gaseous Mo(NMe2)4, name: tetrakis(dimethylamido)molybdenum by ωB97M-V without VV10//ωB97X-D3(BJ) => dipole moment 0.00 D
OH-terminated α-cristobalite SiO2(101) with 4.9 single Si-OH groups per nm², band of the Hf-O stretch of OH bonded to Hf (mixed with the motion of the slab's own bonds; the highest in wavenumber of 3 such; one mode per cell) at the reacting site before the step Hf-O-H* + SiCl4 → Hf-O-SiCl3* + HCl (earlier: HfCl4 binds at O-H and loses Cl as HCl, then H2O replaces the grafted group's Cl with OH, releasing HCl (three times)), cell covering 1.6 square nanometres by r2SCAN+rVV10 => average bond length for the stretching mode 1.916 Å, Cartesian force constant of the bonded pair projected onto the bond axis 25.2 eV/Å²
the transition state of the gas-phase reaction Al(CH3)3 + Si(OH)2(OSiH3)2 → Al(OSi(OH)(OSiH3)2)(CH3)2 + CH4, singlet path; second reactant: a molecular model of a geminal silanol; surface modeled: silica by ωB97X-D3(BJ) => length of the breaking Al–C bond 2.10 Å, Mayer bond order (MBO) of the Al–C bond being broken 0.74, length of the breaking H–O bond 1.14 Å, Mayer bond order (MBO) of the H–O bond being broken 0.49, bond-forming Al···O distance 1.91 Å, MBO of the forming Al–O bond 0.53
cubic C (space group Fd-3m), under uniaxial compression along [110], all other stress components relaxed by DFT (r2SCAN) => d(C–C) of the most stretched bond at a compressive strain of 0% 1.541 Å, d(C–C) of the most stretched bond at a compressive strain of 0.8% 1.541 Å, d(C–C) of the most stretched bond at a compressive strain of 2% 1.541 Å, d(C–C) of the most stretched bond at a compressive strain of 4% 1.541 Å, d(C–C) of the most stretched bond at a compressive strain of 6% 1.541 Å, d(C–C) of the most stretched bond at a compressive strain of 8% 1.540 Å
gaseous VBr3⁻, quartet, anion of: vanadium tribromide by ωB97X-D3(BJ) => distance from the vanadium centre to a ligand bromine atom 2.449 Å, θ_Br-V-Br 118 °
β-Si3N4, C at the Si position adjacent to H in an interstitial position, charge 0, spin 1/2, about Cs symmetry, nucleus: N with 1 C at 1.44 Å and 2 Si at 1.77 Å, 1.44 Å from the atom with the most spin by PBEsol on HSE06 geometries (remark: this charge is never the stable one; the sign means little, as η is near 1) => e²Qq/h (¹⁴N) 2.76 MHz
adsorbate-free (100) surface of Si0.5Ge0.5 with p(2×2)-ordered tilted dimers, surface Ge atom (bonded to 3 Si, and to Al of the adsorbate; 0.3 Å below the adsorbate-free surface's top heavy atom) beside reacted AlMe3 (split into C2H6Al (on Ge and Si) and CH3 (on Si)), coverage 0.82 × 10¹⁴ cm⁻² by PBEsol ΔSCF on r2SCAN+rVV10 geometries (remark: its lab check passed, but had no case like this; one random arrangement of the alloy; a 3p hole stands in for the 3d one; other products may be lower) => Ge 3d5/2 core-electron binding energy (CEBE) from the adsorbate-free substrate's vacuum level on a scale anchored to one measured line 33.89 eV, Ge 3d5/2 BE shift from the substrate signal -0.03 eV
atomistic model 3 of SiO2 on the (001) surface of silicon, O atom (bonded to 2 Si at 1.61 to 1.66 Å with an angle of 133°; 5.2 Å from the defect's centre; 1.6 Å into the amorphous SiO2 from the interface) at a regular Si-Si bond with added F (charge -1; 0.4 Å into the Si from the interface) in a stack by HSE06 ΔSCF (remark: atoms' shifts narrowly missed their lab check; one small model of the interface; the passivant doesn't stay bonded at the defect; the named bond stays whole, and another breaks) => O 1s binding energy shift relative to the average inside the defect-free amorphous SiO2 -1.43 eV
W (space group Im-3m), Si on W's site by LAK + defect scattering theory (remark: spin-orbit coupling would change it) => residual resistivity per atomic percent in the dilute limit 11.0 μΩ cm per at.%
4H-SiC, O at the C position adjacent to O at the C position, 4H polytype, charge +1, spin 1/2, on the hexagonal site of C and the hexagonal site of C, about C1 symmetry, nucleus: Si with 3 C at 1.86 to 1.93 Å and 1 Si at 2.36 Å, 3.25 Å from the atom with the most spin by DD-PBE0 on HSE06 geometries (remark: this charge is never the stable one; the isotropic part lacks core polarization) => isotropic hyperfine constant a(²⁹Si) 27.9 MHz, ²⁹Si anisotropic hyperfine parameter b (with A∥ = a + 2b) 2.59 MHz
P-doped silica glass (PSG, atomic P/Si = 1/8, Si32P4O74 supercell), one CO molecule, guest in the most stable position of one cell, its centre 3.23 Å from the nearest atom of the empty glass, nearest guest–host pair C–O at 3.14 Å by PBE0-D3(BJ) on r2SCAN+rVV10 geometries (remark: not checked against measurements; the glass is a bond-switching model) => incorporation energy relative to the isolated gas species (negative if bound) -0.36 eV
amorphous In-Ga-Zn-O (In:Ga:Zn = 4:2:3), O atom (bonded to 2 In and 1 Ga; 3.07 Å from the defect) at an O vacancy (charge +2; the missing O was bonded to 3 In and 1 Ga; nearest metals In at 2.0 Å, In at 2.4 Å, In at 2.7 Å, Ga at 2.9 Å and In at 3.2 Å) by DFT (r2SCAN) (remark: such values missed their lab check; a learned potential made the glass) => ¹⁷O NMR quadrupolar coupling parameter C_Q 4.44 MHz, EFG asymmetry parameter η 0.56
MoSSe/MoSSe bilayer (AbA BcB, bottom layer Se-Mo-S, top layer S-Mo-Se, both read upward), bottom-up stacking notation, uppercase anions, clamped-ion calculation in an external out-of-plane field D/ε0 (up is positive), top-minus-bottom vacuum potential difference with the external ramp removed by HSE06 on r2SCAN+rVV10 geometries (remark: not checked against measurements) => potential jump in a -2 V/nm applied perpendicular field -2179.9 mV, potential jump in a 0 V/nm applied perpendicular field -60.6 mV, potential jump in a 2 V/nm applied perpendicular field 2058.4 mV
Nb on Mo's site beside O on S's site in free-standing monolayer 2H-MoS2 by rev-vdW-DF2 (remark: a lower bound, as the guest's own compounds aren't counted; not checked against measurements) => E_f(X⁰) under Mo-rich conditions (μ_Nb from bulk bcc Nb, μ_O from gas-phase O2) -3.22 eV, E_f(X⁰) under S-rich conditions (μ_Nb from bulk bcc Nb, μ_O from gas-phase O2) -4.56 eV
Cu2O(100) with 5.6 bridging OH per nm² (a model of copper's native oxide), reaction O-H* + MoCl5 → O-MoCl4* + HCl at a full inhibitor layer of (dimethylamino)trimethylsilane (bound by SiMe3(NMe2) + H* → SiC3H9* + C2H7N; 2.8 per nm²), less one molecule per cell,, 1.43 nm² cell, gas at 10 Pa by transition-state theory on r2SCAN+rVV10 (remark: not checked against measurements; with estimated vibrations) => log10(r_net / s⁻¹) per site at 250 °C, competing reactions neglected 2.2, log10(r_net / s⁻¹) per site at 400 °C, competing reactions neglected 4.0, log10(r_net / s⁻¹) per site at 550 °C, competing reactions neglected 4.0
B-Ta2O5, Pt at the Ta position by r2SCAN with HSE06 band edges (remark: spin-orbit coupling matters here, and is left out; less sure for a partly filled d or f shell; a charge may not be stable; the host's gap is unsure) => E(2+/+) - E_VBM 0.96 eV, E_CBM - E(2+/+) 3.78 eV, E(+/0) - E_VBM 1.18 eV, E_CBM - E(+/0) 3.57 eV, E(−/2−) - E_VBM 3.62 eV, E_CBM - E(−/2−) 1.12 eV
aqueous process yielding Si(NH2)(OSiH3)2(OP(O)(OH)2) + SiH3(OH) from Si(NH2)(OSiH3)3 + H3PO4, solutes in molecular (undissociated) form, 1 M in pure water, implicit solvation only by LC-ωPBE-D3(BJ)/SMD//B3LYP-D4 (remark: checked against only a few measurements) => ΔG at 25 °C -4.0 kJ/mol
Cu (space group Fm-3m), Be on Cu's site at the coherent twin boundary on (111) by PBEsol on r2SCAN geometries (remark: not checked against measurements) => E_seg at the site nearest the fault plane, negative for binding -0.030 eV
two-atom system of uncharged Ar and In in free space, lowest unrestricted SCF solution located by scalar-relativistic r2SCAN => mean-square total spin ⟨S²⟩ at a distance of 0.25 Å 0.75, mean-square total spin ⟨S²⟩ at a distance of 0.3 Å 0.75, mean-square total spin ⟨S²⟩ at a distance of 0.35 Å 0.76, mean-square total spin ⟨S²⟩ at a distance of 0.4 Å 0.75, mean-square total spin ⟨S²⟩ at a distance of 0.45 Å 3.76, mean-square total spin ⟨S²⟩ at a distance of 0.5 Å 3.76
surface reaction TaBr5* + AlCl3* ⟶ AlBrCl3* + TaBr4* on the Al-terminated Al3Ta(110) slab by rev-vdW-DF2 (remark: this method missed its lab check; close to its periodic image, so may depend on the cell's size; further bonds break past the saddle) => ΔE‡ from the separately adsorbed reactants 0.47 eV
clean TiN(100) vs. a-SiO2 with 4.1 OH/nm², initial uptake of bis(tert-butylimido)bis(dimethylamido)molybdenum after the inhibitor 3-hexyne (100 Pa; a full layer wherever it stays), precursor partial pressure 10 Pa by transition-state theory on optB88-vdW//r2SCAN+rVV10 (no better than guessing on published processes) (remark: r2SCAN+rVV10 missed its lab check on sticking probabilities; first steps on ideal surfaces, not a film's selectivity; one patch of a glass that a learned potential made; the slab has a lower form; this approach missed its lab check on selectivity; uptake on SiO2 may be too high; uptake on TiN(100) is rough) => orders of magnitude in uptake-rate ratio, TiN(100) over SiO2, at 150 °C -27.7, orders of magnitude in uptake-rate ratio, TiN(100) over SiO2, at 250 °C -25.1
amorphous InGaZnO4, O atom (of a hydroxyl; neighbours Ga at 1.89 Å (which has 4 O), Ga at 1.92 Å (4 O); H at 1.003 Å; 1.0 Å from the defect) at interstitial H (charge -1; as a hydroxyl; nearest metals Ga at 2.3 Å, In at 2.4 Å, Ga at 2.4 Å, Ga at 2.6 Å and In at 3.0 Å) by DFT (r2SCAN) (remark: not checked against measurements; a learned potential made the glass; metals trap two of the electrons, and in HSE06 such forms are almost never as stable as charge +1; includes a lasting rearrangement of the glass; without the cell's charged background, about 0.2 eV higher per unit of positive charge; with the core hole its sign may differ) => initial-state O 1s core-level binding energy shift relative to the O average in the defect-free film 0.74 eV, ΔEB(O 1s, initial state) with respect to the same site in the defect-free cell 0.92 eV
two-atom system of uncharged Cr and Cu in free space, lowest electronic state found, head-on collision, vs. center-of-mass energy by scalar-relativistic ωB97M-V (remark: not checked against measurements) => r_min at 1000 eV 0.520 Å, r_min at 3000 eV 0.3648 Å
gas-phase EI fragmentation SbOCl + e⁻ → [SbCl]⁺ + O + 2e⁻ by ωB97M-V//ωB97X-D3(BJ) (remark: not checked against measurements) => thermochemical threshold at 0 K 12.69 eV